Within r2SCAN+rVV10, a C atom (in C2H5S; bonded to 2 H, C and S) of reacted EtSH (split into C2H5S (on La) and H (on O)) on bare hexagonal La2O3(0001) (coverage 0.83 per nm²) (remark: other products may be lower) is found to have a C-H bond distance of 1.09 angstrom, an interatomic distance between bonded C atoms of 1.52 angstrom, a C-S bond distance of 1.83 angstrom and a z − z(top heavy atom of the adsorbate-free surface) of 3.3 angstrom.

The reaction Si-H* + NiCp2 → Si-Ni(C5H5)* + CpH (ligand exchange on a hydrogen-ended surface) on Si(100)-(2×1), with one H on each dimer atom (1.18 nm² cell) was studied in transition-state theory on r2SCAN+rVV10 (remark: not checked against measurements; a spin crossing wasn't calculated; its electronic state is in doubt), where its log10 k (s⁻¹) for barrier crossing from the adsorbed state, 100 °C equals 2.0, its log10 k (s⁻¹) for barrier crossing from the adsorbed state, 200 °C equals 4.2, its log10 k (s⁻¹) for barrier crossing from the adsorbed state, 300 °C equals 5.6 and its log10 k (s⁻¹) for barrier crossing from the adsorbed state, 400 °C equals 6.6.

Within RPBE//r2SCAN+rVV10, the reaction Y* + 3 F* + 2 Si(CH3)3(OCH3)(g) → Y vacancy + YF(OCH3)2(g) + 2 SiF(CH3)3(g) at a top Y atom (originally bonded to 3 O and 3 F) on F-terminated bixbyite Y$_2$O$_3$(111) (3.1 F nm⁻²) (1.94 nm^2 surface supercell) (remark: r2SCAN+rVV10 missed its lab check on which materials etch) is found to have an overall reaction energy, normalised to the number of atoms removed of 6.08 eV.

A Mg$_\text{Si}$ center in zinc blende silicon carbide (N↑ − N↓ equivalent to 1 μB at q = -1 and 0 μB at q = -2) was studied in HSE06 hybrid DFT, where its generalized coordinate change ΔQ, charge states -1/-2 equals 0.79 amu^½ Å and its largest atomic displacement between the -1 and -2 charge states equals 0.08 angstrom.

the gas-phase ligand exchange Ti(N(CH3)2)2Cl2 + SiH2Cl2 → Ti(N(CH3)2)Cl3 + SiH2ClN(CH3)2 was studied in transition-state theory with Eckart tunneling on ωB97M-V//ωB97X-D3(BJ) (remark: not checked against measurements; a lower saddle may exist), where its log10(k$_∞$/cm³ molecule⁻¹ s⁻¹) at 100 °C equals -19.8, its log10(k$_∞$/cm³ molecule⁻¹ s⁻¹) at 200 °C equals -19.2, its log10(k$_∞$/cm³ molecule⁻¹ s⁻¹) at 300 °C equals -18.7 and its log10(k$_∞$/cm³ molecule⁻¹ s⁻¹) at 400 °C equals -18.4.

Within r2SCAN ΔSCF on r2SCAN+rVV10 geometries, an N atom (in C4H13N2Si; bonded to 2 C and Si, and to Al of the surface) of the adsorbed product of the step O-H* + SiH(NMe2)3 → O-SiH(NMe2)2* + HNMe2 on chlorinated α-Al$_2$O$_3$(0001) (5.1 terminal Cl/nm², 5.1 bridging OH/nm²) (at a coverage of 0.73/nm²) (remark: its lab check passed, but had no case like this; the product may have lower forms) is found to have a N 1s BE (vs. E$_{vac}$ of the adsorbate-free surface, one-point calibration to experiment) of 406.72 eV.

Within LAK on r2SCAN geometries, an O atom (bonded to 2 Ga and 2 Zn; 2.70 Å from the defect) at interstitial H (charge -1; as H on metal; nearest metals Ga at 1.7 Å, Zn at 1.9 Å, Ga at 2.5 Å, Ga at 2.6 Å and Ga at 3.2 Å) in amorphous In-Ga-Zn oxide (In:Ga:Zn = 1:4:1) (remark: such values missed their lab check; a learned potential made the glass; usually not the lowest form at this charge) is found to have a ¹⁷O quadrupole coupling constant (C_Q) of -3.75 MHz.

Within PBEsol on r2SCAN geometries, one excess Mo atom in amorphous Si-rich silicon nitride (SiN) hydrogenated to 13 at.% H (charge q = 0, average of all cells) (remark: not checked against measurements; the glass is a bond-switching model; a lower path may be missing) is found to have a ΔE‡ for 10 Å migration from the lowest-energy site of 3.22 eV.

Within HSE06 ΔSCF on r2SCAN+rVV10 geometries, a surface O atom (bonded to H and 2 Zr, and to Al of the adsorbate; 0.1 Å above the adsorbate-free surface's top heavy atom) beside the adsorbed product of the step O-H* + AlCl3 → O-AlCl2* + HCl on hydroxylated monoclinic ZrO2(001), with 7.5 bridging OH per nm² (coverage 0.93 per nm²) (remark: its lab check passed, but had no case like this; the product may have lower forms) is found to have an O 1s BE (vs. E$_{vac}$ of the adsorbate-free surface, one-point calibration to experiment) of 537.20 eV and an O 1s BE shift from the substrate signal of 2.15 eV.

Within DFT (PBEsol), Ga solute atom in the [001]-tilt Σ5 (310) symmetric grain boundary of bcc Mo (one impurity atom per 0.78 nm²) (remark: the same calculation in r2SCAN missed its lab check) is found to have a segregation energy at the most stable site, relative to a substitutional site in bulk Mo (negative = favorable segregation) of -0.32 eV.

Within r2SCAN with half a core hole, the mean spectrum of 8 random O atoms in amorphous 2:1:1 indium-gallium-zinc oxide (quenched sample no. 6, free of defects, convolved with a 1 eV broadening function, energies calibrated on the observed peak of ZnO) (remark: such values missed their lab check; a learned potential made the glass) is found to have an E$_{onset}$ (O K-edge, σ = 0.25 Mb) of 531.77 eV, a center of gravity of the O K-edge absorption from 528 to 548 eV of 538.72 eV, a photon energy of the 1st of 2 absorption maxima at the oxygen K edge of 534.6 eV and an energy position of oxygen K-edge XANES peak 2 of 2 of 538.5 eV.

Within r2SCAN meta-GGA, polar orthorhombic Hf$_{0.75}$Zr$_{0.25}$O$_2$ (space group 29) with cation-site Ca at 3.12% and compensating O vacancies on 1.56% of the O sublattice (all stresses relaxed to zero, one SQS model Hf$_{23}$Zr$_8$CaO$_{63}$, homogeneous (not domain-wall) switching with polar and spacer layers swapped) (remark: not checked against measurements; another path to the same state is lower) is found to have a switching barrier E$_b$ of 74.3 meV per formula unit.